Q: What does RPBE give for Li8Te3O in Pm-3m?
A: The lowest optical phonon at the zone centre (negative if imaginary) is -154.8 cm⁻¹.

Task: estimate the DFT-r2SCAN result for CuPt-ordered InGaSb2 in R3m (at 1 GPa) (remark: without LO-TO splitting).
Answer: highest zone-center phonon 213 cm⁻¹